Computed values

C36 ScFe2 [P63/mmc] by r2SCAN -> bare plasma frequency ω_pl 2.84 eV, rms band velocity at the Fermi level 2.75 ×10⁵ m/s, interconnect figure of merit ρλ 20.4 ×10⁻¹⁶ Ω m², transport spin polarization 47 %
Al8Zn2Cr [No. 12] by r2SCAN -> bare plasma frequency ω_pl 6.28 eV, rms band velocity at the Fermi level 8.17 ×10⁵ m/s, interconnect figure of merit ρλ 11.0 ×10⁻¹⁶ Ω m², minimum plasma frequency 5.56 eV, largest principal value of ω_p 6.70 eV, electrical resistivity times electron mean free path (ρ·λ) for transport along the best axis 9.91 ×10⁻¹⁶ Ω m²
La2Pt4BiSb3 [P-4m2] by r2SCAN -> bare plasma frequency ω_pl 3.61 eV, rms band velocity at the Fermi level 5.92 ×10⁵ m/s, interconnect figure of merit ρλ 24.3 ×10⁻¹⁶ Ω m², minimum plasma frequency 2.42 eV, largest principal value of ω_p 4.07 eV, electrical resistivity times electron mean free path (ρ·λ) for transport along the best axis 19.4 ×10⁻¹⁶ Ω m²
Zr2SnSb3 [P-4m2] by r2SCAN -> bare plasma frequency ω_pl 3.34 eV, rms band velocity at the Fermi level 5.64 ×10⁵ m/s, interconnect figure of merit ρλ 27.0 ×10⁻¹⁶ Ω m², minimum plasma frequency 1.79 eV, largest principal value of ω_p 3.90 eV, electrical resistivity times electron mean free path (ρ·λ) for transport along the best axis 20.6 ×10⁻¹⁶ Ω m²
Pt4MgSc5 [No. 123] by r2SCAN -> bare plasma frequency ω_pl 5.22 eV, rms band velocity at the Fermi level 6.06 ×10⁵ m/s, interconnect figure of merit ρλ 11.5 ×10⁻¹⁶ Ω m², minimum plasma frequency 3.13 eV, largest principal value of ω_p 6.00 eV, electrical resistivity times electron mean free path (ρ·λ) for transport along the best axis 8.74 ×10⁻¹⁶ Ω m²
Al5Ag2Y [No. 71] by r2SCAN -> bare plasma frequency ω_pl 4.73 eV, rms band velocity at the Fermi level 7.77 ×10⁵ m/s, interconnect figure of merit ρλ 18.0 ×10⁻¹⁶ Ω m², minimum plasma frequency 3.94 eV, largest principal value of ω_p 5.60 eV, electrical resistivity times electron mean free path (ρ·λ) for transport along the best axis 13.8 ×10⁻¹⁶ Ω m²
AlGa2Ti5 [No. 139] by r2SCAN -> bare plasma frequency ω_pl 3.09 eV, rms band velocity at the Fermi level 2.30 ×10⁵ m/s, interconnect figure of merit ρλ 13.0 ×10⁻¹⁶ Ω m², minimum plasma frequency 2.07 eV, largest principal value of ω_p 3.50 eV, electrical resistivity times electron mean free path (ρ·λ) for transport along the best axis 10.5 ×10⁻¹⁶ Ω m²
Ag4Mg [No. 87] by r2SCAN -> bare plasma frequency ω_pl 8.57 eV, rms band velocity at the Fermi level 13.4 ×10⁵ m/s, interconnect figure of merit ρλ 9.13 ×10⁻¹⁶ Ω m², minimum plasma frequency 8.41 eV, largest principal value of ω_p 8.64 eV, electrical resistivity times electron mean free path (ρ·λ) for transport along the best axis 8.95 ×10⁻¹⁶ Ω m²
ZnPd6Sc5 [No. 71] by r2SCAN -> bare plasma frequency ω_pl 4.64 eV, rms band velocity at the Fermi level 4.99 ×10⁵ m/s, interconnect figure of merit ρλ 12.2 ×10⁻¹⁶ Ω m², minimum plasma frequency 4.20 eV, largest principal value of ω_p 5.35 eV, electrical resistivity times electron mean free path (ρ·λ) for transport along the best axis 9.74 ×10⁻¹⁶ Ω m²
Mg5Ca7Sr [No. 44] by r2SCAN -> bare plasma frequency ω_pl 3.01 eV, rms band velocity at the Fermi level 3.77 ×10⁵ m/s, interconnect figure of merit ρλ 22.4 ×10⁻¹⁶ Ω m², minimum plasma frequency 2.64 eV, largest principal value of ω_p 3.60 eV, electrical resistivity times electron mean free path (ρ·λ) for transport along the best axis 17.3 ×10⁻¹⁶ Ω m²
Ga2AgNi2 [No. 127] by r2SCAN -> bare plasma frequency ω_pl 4.78 eV, rms band velocity at the Fermi level 5.13 ×10⁵ m/s, interconnect figure of merit ρλ 12.4 ×10⁻¹⁶ Ω m², minimum plasma frequency 4.42 eV, largest principal value of ω_p 5.42 eV, electrical resistivity times electron mean free path (ρ·λ) for transport along the best axis 8.49 ×10⁻¹⁶ Ω m²
Ba2Au6InAl [C2/m] by r2SCAN -> bare plasma frequency ω_pl 3.50 eV, rms band velocity at the Fermi level 5.79 ×10⁵ m/s, interconnect figure of merit ρλ 24.7 ×10⁻¹⁶ Ω m², minimum plasma frequency 3.01 eV, largest principal value of ω_p 3.75 eV, electrical resistivity times electron mean free path (ρ·λ) for transport along the best axis 22.0 ×10⁻¹⁶ Ω m²
HfTi4Bi4 [I4/m] by r2SCAN -> bare plasma frequency ω_pl 2.32 eV, rms band velocity at the Fermi level 3.13 ×10⁵ m/s, interconnect figure of merit ρλ 32.5 ×10⁻¹⁶ Ω m², minimum plasma frequency 1.34 eV, largest principal value of ω_p 3.55 eV, electrical resistivity times electron mean free path (ρ·λ) for transport along the best axis 15.7 ×10⁻¹⁶ Ω m²
In2Au2Ba7 [No. 65] by r2SCAN -> bare plasma frequency ω_pl 2.10 eV, rms band velocity at the Fermi level 2.70 ×10⁵ m/s, interconnect figure of merit ρλ 32.4 ×10⁻¹⁶ Ω m², minimum plasma frequency 1.95 eV, largest principal value of ω_p 2.28 eV, electrical resistivity times electron mean free path (ρ·λ) for transport along the best axis 29.6 ×10⁻¹⁶ Ω m²
Ga3Dy [No. 221] by r2SCAN -> bare plasma frequency ω_pl 7.14 eV, rms band velocity at the Fermi level 9.28 ×10⁵ m/s, interconnect figure of merit ρλ 9.68 ×10⁻¹⁶ Ω m²
CoCu2BaSe4 [No. 40] by r2SCAN -> bare plasma frequency ω_pl 1.67 eV, rms band velocity at the Fermi level 2.12 ×10⁵ m/s, interconnect figure of merit ρλ 40.4 ×10⁻¹⁶ Ω m², minimum plasma frequency 1.60 eV, largest principal value of ω_p 1.78 eV, electrical resistivity times electron mean free path (ρ·λ) for transport along the best axis 38.1 ×10⁻¹⁶ Ω m²
AcAgHg [P-6m2] by r2SCAN -> bare plasma frequency ω_pl 4.64 eV, rms band velocity at the Fermi level 6.48 ×10⁵ m/s, interconnect figure of merit ρλ 16.2 ×10⁻¹⁶ Ω m², minimum plasma frequency 3.68 eV, largest principal value of ω_p 5.06 eV, electrical resistivity times electron mean free path (ρ·λ) for transport along the best axis 14.2 ×10⁻¹⁶ Ω m²
Sn4La3Ca3 [No. 38] by r2SCAN -> bare plasma frequency ω_pl 1.28 eV, rms band velocity at the Fermi level 2.45 ×10⁵ m/s, interconnect figure of merit ρλ 78.9 ×10⁻¹⁶ Ω m², minimum plasma frequency 1.17 eV, largest principal value of ω_p 1.36 eV, electrical resistivity times electron mean free path (ρ·λ) for transport along the best axis 70.9 ×10⁻¹⁶ Ω m²
Au2Y2Si3 [No. 63] by r2SCAN -> bare plasma frequency ω_pl 2.85 eV, rms band velocity at the Fermi level 4.75 ×10⁵ m/s, interconnect figure of merit ρλ 31.1 ×10⁻¹⁶ Ω m², minimum plasma frequency 2.00 eV, largest principal value of ω_p 3.36 eV, electrical resistivity times electron mean free path (ρ·λ) for transport along the best axis 24.2 ×10⁻¹⁶ Ω m²
AgReCl6 [R-3] by r2SCAN -> bare plasma frequency ω_pl 1.17 eV, rms band velocity at the Fermi level 1.72 ×10⁵ m/s, interconnect figure of merit ρλ 65.7 ×10⁻¹⁶ Ω m², minimum plasma frequency 1.13 eV, largest principal value of ω_p 1.23 eV, electrical resistivity times electron mean free path (ρ·λ) for transport along the best axis 60.2 ×10⁻¹⁶ Ω m²
Nb5Ru4Si4 [I4/m] by r2SCAN -> bare plasma frequency ω_pl 3.35 eV, rms band velocity at the Fermi level 3.94 ×10⁵ m/s, interconnect figure of merit ρλ 18.3 ×10⁻¹⁶ Ω m², minimum plasma frequency 3.17 eV, largest principal value of ω_p 3.69 eV, electrical resistivity times electron mean free path (ρ·λ) for transport along the best axis 14.6 ×10⁻¹⁶ Ω m²
Ba2ZrO3 [Immm] by r2SCAN -> bare plasma frequency ω_pl 1.07 eV, rms band velocity at the Fermi level 2.66 ×10⁵ m/s, interconnect figure of merit ρλ 149 ×10⁻¹⁶ Ω m², minimum plasma frequency 0.21 eV, largest principal value of ω_p 1.64 eV, electrical resistivity times electron mean free path (ρ·λ) for transport along the best axis 72.6 ×10⁻¹⁶ Ω m²
Pd5Co3 [No. 65] by r2SCAN -> bare plasma frequency ω_pl 5.67 eV, rms band velocity at the Fermi level 5.20 ×10⁵ m/s, interconnect figure of merit ρλ 10.6 ×10⁻¹⁶ Ω m², minimum plasma frequency 5.56 eV, largest principal value of ω_p 5.81 eV, electrical resistivity times electron mean free path (ρ·λ) for transport along the best axis 9.55 ×10⁻¹⁶ Ω m²
Ir4ZrCa [No. 216] by r2SCAN -> bare plasma frequency ω_pl 2.39 eV, rms band velocity at the Fermi level 3.02 ×10⁵ m/s, interconnect figure of merit ρλ 29.4 ×10⁻¹⁶ Ω m²
Ga3Ir4MnY2 [No. 115] by r2SCAN -> bare plasma frequency ω_pl 2.54 eV, rms band velocity at the Fermi level 3.54 ×10⁵ m/s, interconnect figure of merit ρλ 29.3 ×10⁻¹⁶ Ω m², minimum plasma frequency 2.54 eV, largest principal value of ω_p 2.55 eV, electrical resistivity times electron mean free path (ρ·λ) for transport along the best axis 28.1 ×10⁻¹⁶ Ω m²
Pd3Mg2Y2 [No. 12] by r2SCAN -> bare plasma frequency ω_pl 4.25 eV, rms band velocity at the Fermi level 4.91 ×10⁵ m/s, interconnect figure of merit ρλ 14.9 ×10⁻¹⁶ Ω m², minimum plasma frequency 3.89 eV, largest principal value of ω_p 4.62 eV, electrical resistivity times electron mean free path (ρ·λ) for transport along the best axis 13.2 ×10⁻¹⁶ Ω m²
Sr4Pt2Ag [Cm] by r2SCAN -> bare plasma frequency ω_pl 2.34 eV, rms band velocity at the Fermi level 4.45 ×10⁵ m/s, interconnect figure of merit ρλ 43.2 ×10⁻¹⁶ Ω m², minimum plasma frequency 1.71 eV, largest principal value of ω_p 2.84 eV, electrical resistivity times electron mean free path (ρ·λ) for transport along the best axis 29.9 ×10⁻¹⁶ Ω m²
ReCeH9 [No. 194] by r2SCAN -> bare plasma frequency ω_pl 0.60 eV, rms band velocity at the Fermi level 0.81 ×10⁵ m/s, interconnect figure of merit ρλ 124 ×10⁻¹⁶ Ω m², minimum plasma frequency 0.47 eV, largest principal value of ω_p 0.80 eV, electrical resistivity times electron mean free path (ρ·λ) for transport along the best axis 75.2 ×10⁻¹⁶ Ω m²
ordered Zr0.25Ti0.75Se2 [No. 166] by r²SCAN+rVV10 -> bare plasma frequency ω_pl 0.89 eV, rms band velocity at the Fermi level 2.54 ×10⁵ m/s, interconnect figure of merit ρλ 182 ×10⁻¹⁶ Ω m², minimum plasma frequency 0.36 eV, largest principal value of ω_p 1.06 eV, electrical resistivity times electron mean free path (ρ·λ) for transport along the best axis 134 ×10⁻¹⁶ Ω m²
LaPd6Cu6 [Immm] by r2SCAN -> bare plasma frequency ω_pl 3.94 eV, rms band velocity at the Fermi level 5.64 ×10⁵ m/s, interconnect figure of merit ρλ 19.0 ×10⁻¹⁶ Ω m², minimum plasma frequency 3.57 eV, largest principal value of ω_p 4.37 eV, electrical resistivity times electron mean free path (ρ·λ) for transport along the best axis 15.3 ×10⁻¹⁶ Ω m²
BaAu2Ga5 [C2/m] by r2SCAN -> bare plasma frequency ω_pl 4.64 eV, rms band velocity at the Fermi level 7.78 ×10⁵ m/s, interconnect figure of merit ρλ 18.5 ×10⁻¹⁶ Ω m², minimum plasma frequency 4.23 eV, largest principal value of ω_p 5.01 eV, electrical resistivity times electron mean free path (ρ·λ) for transport along the best axis 16.4 ×10⁻¹⁶ Ω m²
Sn3In2Sr3 [No. 63] by r2SCAN -> bare plasma frequency ω_pl 1.84 eV, rms band velocity at the Fermi level 3.78 ×10⁵ m/s, interconnect figure of merit ρλ 59.9 ×10⁻¹⁶ Ω m², minimum plasma frequency 1.68 eV, largest principal value of ω_p 1.92 eV, electrical resistivity times electron mean free path (ρ·λ) for transport along the best axis 54.9 ×10⁻¹⁶ Ω m²